{"compound": "ZrOTe", "space_group": "P4/nmm, No. 129", "system": "element: Li", "method": "the filling of voids (r2SCAN)", "Li atoms taken up per formula unit": 0.5}
{"compound": "NiAsO3", "space_group": "P-31m, No. 162", "system": "element: Li", "method": "the filling of voids (a learned potential's choice of filling)", "Li atoms taken up per formula unit": 1}